DFT results

formula & symmetry & case & theory & remark & result \\
\hline
Mo$_{2}$Co$_{3}$Pt & P$\bar{6}$m2 & - & EAM (force field) & - & atomic volume 13.4 Å3/atom \\
Hf$_{2}$MnPd & Fm$\bar{3}$m & - & HSE06 hybrid DFT & - & theoretical band gap E$_{g}$ 0.00 eV \\
cooperite (PtS) & - & sheared by +0.75% between the [001] and [100] axes & PBEsol on HSE06 bands with spin–orbit coupling & - & directionally averaged electron mobility at 300 K 383.0 cm²/Vs \\
Ti$_{2}$Ru$_{4}$IrAl$_{3}$ & P4mm & - & r²SCAN+rVV10 & - & ΔH$_{f}$ -0.87 eV per atom \\
MoPt$_{2}$ & I4/mmm & - & GAM & - & ρλ along the c-axis 28.41 10⁻¹⁶ Ω m² \\
WPt$_{2}$Cu & P4/mmm & +1.5% equibiaxial strain in (100) & WC & - & density of states within about 0.2 eV of the Fermi energy 0.479 states/eV per atom; mean Fermi speed 5.429 10⁵ m/s \\
Sc$_{3}$SiO & Pm$\bar{3}$m & - & HSE06 hybrid DFT & - & density of states within about 0.4 eV of the Fermi energy 0.723 states/eV per atom; highest Gamma-point phonon wavenumber of the calculated cell 529.6 cm^-1 \\
ordered Cd$_{0.5}$Hg$_{0.5}$MnTe$_{2}$ & P3m1 & - & PET-OMat-S (machine-learned potential) & not the ground state & atomic volume 34.4 Å3/atom \\
MgSbSe$_{2}$I & C2/m & +1.6% [100] uniaxial strain & MACE-MPA-0 (machine-learned potential) & - & energy difference ΔE with respect to the unstrained lattice 0.628 meV per atom; uniaxial tensile stress (negative in compression) 0.426 GPa \\
Y$_{3}$Pt$_{2}$Ga & P4/mmm & - & rev-vdW-DF2 & - & density of states within about 0.2 eV of the Fermi energy 0.628 states/eV per atom \\
ordered Mg$_{0.2}$Hg$_{0.8}$Se$_{0.2}$Te$_{0.8}$ & R3m & - & GAM & - & ΔH$_{f}$ -0.14 eV per atom \\
B5N3Sb2 & Imm2 & - & GGA-PBEsol & doubtful & n at 589 nm 1.503 \\
Li$_{2}$MgGeSe$_{4}$ & I$\bar{4}$ & - & GGA-PBEsol & - & B$_{0}$ 34 GPa \\
ordered Cd$_{0.25}$Hg$_{0.75}$Se$_{0.25}$Te$_{0.75}$ & Amm2 & - & PBEsol+D3(BJ) & - & atomic volume 31.7 Å3/atom \\
AlB$_{4}$N$_{5}$ & I$\bar{4}$m2 & - & GFN1-xTB (tight binding) & - & theoretical band gap E$_{g}$ 2.15 eV \\
K2AuBr3Cl & Amm2 & - & N12 & - & density of states within about 0.4 eV of the Fermi energy 0.323 states/eV per atom \\